Computed values

Task: estimate the r²SCAN result for a K-on-Si substitution (K_Si) in 4H-SiC (lattice site of multiplicity 2 and Wyckoff letter a, bonded to 4 C, bond lengths averaging 1.88 Å).
Answer: Q_Bader(K), q = 0 0.69 e, Q_Bader(K), q = -1 0.67 e, Q_Bader(K), q = -2 0.66 e and Q_Bader(K), q = -3 0.64 e

Task: estimate the r²SCAN result for a substitutional K dopant (K_C) in C (Fd-3m, #227) (remark: this charge state isn't settled).
Answer: Q_Bader(K), q = +2 0.68 e

Task: estimate the r²SCAN result for a K-on-Al substitution (K_Al) in alpha-Al2O3.
Answer: Q_Bader(K), q = -2 0.74 e

Task: estimate the r²SCAN result for a K-on-Ge substitution (K_Ge) in GeSi3 (P-4m2, #115) (alloy with ordered site occupancies) (remark: this charge state isn't settled; may be far off, from a poor partition).
Answer: Q_Bader(K), q = +1 0.73 e and Q_Bader(K), q = -1 0.72 e

Task: estimate the r²SCAN result for an interstitial K atom (K_i) in hexagonal La2O3 (P-3m1, #164) (remark: may be far off, from a poor partition).
Answer: Q_Bader(K), q = +1 0.73 e and Q_Bader(K), q = 0 0.73 e

Q: What does r²SCAN give for an interstitial K atom (K_i) in tetragonal ZrO2 (remark: this charge state isn't settled)?
A: The Q_Bader(K), q = -1 is 0.55 e.

Q: What does r²SCAN give for an interstitial K atom (K_i) in quartz (SiO2) (P3221, #154)?
A: The Q_Bader(K), q = +1 is 0.84 e.

Q: What does r²SCAN give for a K-on-Ba substitution (K_Ba) in tetragonal BaTiO3 (P4mm, #99) (remark: the perfect host is probably unstable at 0 K; this charge state isn't settled)?
A: The Q_Bader(K), q = +1 is 0.84 e.

Task: estimate the r²SCAN result for an interstitial K atom (K_i) in bixbyite In2O3 (Ia-3, #206).
Answer: Q_Bader(K), q = +1 0.73 e

Task: estimate the r²SCAN result for a K-on-Y substitution (K_Y) in cubic Y2O3 (lattice site of multiplicity 8 and Wyckoff letter a, bonded to 6 O, bond lengths averaging 2.28 Å).
Answer: Q_Bader(K), q = -2 0.79 e

Task: estimate the r²SCAN result for interstitial K in anatase TiO2 (I41/amd).
Answer: Q_Bader(K), q = +1 0.73 e

Q: What does r²SCAN give for K on Ga's site in wurtzite GaN (P63mc)?
A: The Q_Bader(K), q = +1 is 0.76 e, the Q_Bader(K), q = 0 is 0.74 e and the Q_Bader(K), q = -2 is 0.70 e.

Task: estimate the r2SCAN+rVV10 result for an interstitial K atom (K_i) in molybdenite (MoS2) (P63/mmc, #194).
Answer: Q_Bader(K), q = +1 0.75 e

Task: estimate the r²SCAN result for an interstitial K atom (K_i) in β-Ga2O3 (C2/m, #12).
Answer: Q_Bader(K), q = +1 0.77 e